Compound  Symmetry  System  Method  Remark  Result
ordered Sn0.75Ge0.25O2  C2/m  -3% uniaxial deformation along [100]  DFT (PBE)  -  computed band gap 0.7 eV
TiFePt3Ni3  P-4m2  fixed CoFePt3Ni3 cell  DFT (PBEsol)  -  net magnetic moment 0.7 μB per atom
BiPd  P63/mmc  +2.4% uniaxial deformation along [1-100]  PW91  -  density of states within about 0.2 eV of the Fermi level 0.510 states/eV per atom; mean Fermi velocity 8.286 10⁵ m/s; energy relative to the unstrained cell 1.434 meV/atom; uniaxial stress, positive in tension 0.831 GPa
ScZrCo2In  Cmmm  external pressure of 2.5 GPa  DFT (PBE)  -  volume 17 Å³ per atom
β-quartz germanium dioxide  -  -  DFT (PBEsol)  -  mean electron effective mass 0.39 electron masses
LuIn3  Pm-3m  -  DFT (r2SCAN)  -  density of states within about 0.2 eV of the Fermi level 0.407 states/eV per atom; shear modulus (Hill average) 27.23 GPa; Young's modulus (Hill average) 71.26 GPa; elastic constant C11 98.05 GPa; elastic constant C12 43.96 GPa; elastic constant C44 27.36 GPa
MnPt5Ni6  P4/mmm  (001) biaxial strain, ε = +2%  DFT (r2SCAN)  -  density of states within about 0.4 eV of the Fermi level 0.932 states/eV per atom; spin polarisation near the Fermi level -56.54 %; largest spin moment on one atom 3.751 μB; energy relative to the unstrained cell 5.571 meV/atom; mean in-plane stress, positive in tension 3.056 GPa
La2FeScO6  R-3  -1.5% uniaxial deformation along [0001]  DFT (PBE)  doubtful: the run may have ended in a false, metastable or unconverged electronic or spin state  density of states within about 0.2 eV of the Fermi level 0.537 states/eV per atom; spin polarisation near the Fermi level -100 %; largest spin moment on one atom 0.925 μB; energy relative to the unstrained cell 1.802 meV/atom; uniaxial stress, positive in tension -2.955 GPa
Mg5Hg3S4Se4  R3m  -3% biaxial strain in the (0001) plane  DFT (PBE)  -  strain normal to the (0001) plane 2.506 %
In2GaAsSb2  Pmn21  -  PET-OMat-S (machine-learned potential)  without LO-TO splitting  highest zone-center phonon frequency 226 cm⁻¹
ordered InTe0.5Se0.5  R3m  external pressure of 4 GPa  DFT-LDA  -  volume 27 Å³ per atom
ordered Ga0.75Al0.25N  P-43m  +1% uniaxial deformation along [111]  SevenNet-0+D3(BJ) (machine-learned potential)  -  energy relative to the unstrained cell 1.166 meV/atom; uniaxial stress, positive in tension 3.328 GPa